Simulation summary

| compound | case | theory | remark | result |
|---|---|---|---|---|
| In-Zn-O in the amorphous phase (In:Zn at. ratio 1:2) | O atom (neighbours Zn at 1.94 Å (which has 4 O), Zn at 1.97 Å (3 O), Zn at 2.07 Å (4 O), Zn at 2.17 Å (5 O); 2.73 Å from the defect) at an O vacancy (charge +2; the missing O was bonded to 1 In and 3 Zn; nearest metals Zn at 2.0 Å, Zn at 2.2 Å, In at 2.4 Å, Zn at 2.7 Å and Zn at 3.3 Å) | LAK ΔSCF on r2SCAN geometries | not checked against measurements; a learned potential made the glass; includes a lasting rearrangement of the glass; without the cell's charged background, about 0.2 eV higher per unit of positive charge | EB(O 1s) − ⟨EB(O 1s, defect-free film)⟩ 0.10 eV |
| HfO2/SiO2 on Si(001) | O atom (bonded to 2 Si at 1.62 Å with an angle of 147°; 3.4 Å from the defect's centre; 2.5 Å into the amorphous SiO2 from the Si/SiO2 interface at the channel's upper face) at a Si dangling bond (backed by two Si and one O) with added CH3 (charge 0; 0.2 Å into the amorphous SiO2 from the Si/SiO2 interface at the channel's upper face) in a stack | PBEsol ΔSCF on HSE06 geometries | atoms' shifts narrowly missed their lab check; one small model of the interface | O 1s chemical shift relative to the same atom in the absence of the defect 0.01 eV; O 1s initial-state shift referenced to the same atom without the defect 0.08 eV; O 1s ΔBE, final-state part (with defect minus without, same atom) -0.07 eV |
| amorphous SiO2 with 4.1 OH groups/nm² | O atom (in a molecule with no bond to the surface; bonded to H and C; donating an H bond to O) of intact adsorbed tBuCOOH, surface coverage 0.69 nm⁻² | PBEsol ΔSCF on r2SCAN+rVV10 geometries | not checked against measurements; one small patch, and a learned potential made the glass; the surface is metastable, as it has a lower form | core-level O 1s binding-energy shift (relative to O bonded to H and C in gaseous tBuCOOH) -0.43 eV |
| (100)-oriented orthorhombic Hf0.5Zr0.5O2 on amorphous SiO2 | O atom (bonded to 2 Zr at 2.10 to 2.20 Å and 2 Hf at 2.28 to 2.42 Å; 2.1 Å from the defect's centre; 2.5 Å into the orthorhombic Hf0.5Zr0.5O2 from the interface) at an O vacancy (charge +2; 3.0 Å into the orthorhombic Hf0.5Zr0.5O2 from the interface) in a stack | r2SCAN ΔSCF on HSE06 geometries | atoms' shifts narrowly missed their lab check; one small model of the interface; the alloy is an ordered stand-in | core-level O 1s binding-energy shift (relative to the mean line inside the orthorhombic Hf0.5Zr0.5O2 without the defect) 0.61 eV |
| In-Ga-Zn oxide (amorphous, 3:1:2 metal atomic ratio) | O atom (of a hydroxyl; neighbours In at 2.27 Å (which has 6 O), In at 2.30 Å (5 O), In at 2.32 Å (6 O); H at 0.977 Å; 0.98 Å from the defect) at interstitial H (charge -1; as a hydroxyl; nearest metals In at 2.3 Å, In at 2.4 Å, In at 2.4 Å, In at 2.8 Å and In at 2.9 Å) | HSE06 ΔSCF on r2SCAN geometries | a learned potential made the glass; it may ionize in a larger cell; metals trap two of the electrons, and in HSE06 such forms are almost never as stable as charge +1; without the cell's charged background, about 0.2 eV higher per unit of positive charge | EB(O 1s) − ⟨EB(O 1s, defect-free film)⟩ 1.37 eV |
| zircon-type ZrSiO4 | oxygen–zirconium divacancy (V_O–V_Zr), charge -2, atom: O with 1 Si at 1.59 Å and 1 Zr at 2.07 Å, 2.2 Å from the defect | PBEsol ΔSCF on r2SCAN geometries | such values missed their lab check | O 1s core-electron binding energy shift (ΔCEBE) relative to the pristine lattice -1.76 eV |
| bare Ge(100), with buckled dimers (p(2×2)) | O atom (bonded to H and C, and to Ge of the surface) of intact adsorbed EtOH, coverage 0.78 per nm² | PBEsol ΔSCF on r2SCAN+rVV10 geometries | not checked against measurements | core-level O 1s binding-energy shift (relative to O bonded to H and C in gaseous EtOH) -0.07 eV |
| In-Zn-O in the amorphous phase (In:Zn at. ratio 1:3) | O atom (neighbours Zn at 1.97 Å (which has 5 O), Zn at 1.98 Å (4 O), Zn at 2.02 Å (5 O), In at 2.21 Å (6 O)), defect-free, melt-quenched sample 1 | LAK ΔSCF on r2SCAN geometries | not checked against measurements; a learned potential made the glass | EB(O 1s) − ⟨EB(O 1s, defect-free film)⟩ -0.32 eV |